| Formula | Space group | Case | Theory | Remark | net magnetic moment μ [μB/atom] | experimental value |
|---|---|---|---|---|---|---|
| AgCrS<sub>2</sub> (silver chromium sulfide) | No. 160 | uniaxially strained by -0.75% along [1-100] | PBE | - | 0.8 | - |
| LaYCo<sub>2</sub>O<sub>6</sub> (lanthanum yttrium cobalt oxide) | No. 164 | - | PBE+U | not the ground state | 0.8 | - |
| intermetallic MnFe<sub>3</sub> | No. 123 | - | r2SCAN | - | 1.9 | - |
| BaCaFe4O7 | Cc | - | PBE+U | - | 0.0 | - |
| HfVN<sub>2</sub> (hafnium vanadium nitride) | No. 123 | uniaxially strained by -3.6% along [100] | PBEsol | not the ground state | 0.3 | - |
| Fe1 P1 S3 | - | two-dimensional structure | HSEsol | - | 0.8 | - |
| intermetallic Fe<sub>2</sub>CoNi<sub>5</sub> | No. 123 | - | r2SCAN+rVV10 | - | 1.4 | - |
| weberite-type Na<sub>2</sub>MgFeF<sub>7</sub> | - | - | r2SCAN | - | 0.5 | - |
| intermetallic Ni<sub>2</sub>MnGa | No. 139 | uniaxially strained by +3% along [100] | PBEsol | - | 1.0 | unstrained Ni2MnGa (martensite): saturation moment per atom = 1 μB (approximate, read from composition map) |
| Mo1 Re1 S3 Se1 | No. 156 | - | rev-vdW-DF2 | - | 0.1 | - |
| Br1 Mo1 O1 | No. 216 | - | PBE | not the ground state | 1.0 | - |
| Ti<sub>2</sub>WVO<sub>8</sub> (titanium tungsten vanadium oxide) | No. 65 | - | HSE06 | not the ground state | 0.2 | - |
| C1 Ge1 Mn2 Y1 | No. 63 | FM spin arrangement | optB86b-vdW | - | 0.5 | - |
| CoIn<sub>2</sub>F<sub>8</sub> (cobalt indium fluoride) | No. 14 | - | PBE+U | - | 0.3 | - |
| intermetallic TmLi<sub>2</sub>In | No. 225 | - | PBEsol | - | 0.4 | - |
| VSn<sub>2</sub>S<sub>6</sub> (vanadium tin sulfide) | No. 164 | 3 GPa | r2SCAN | - | 0.1 | - |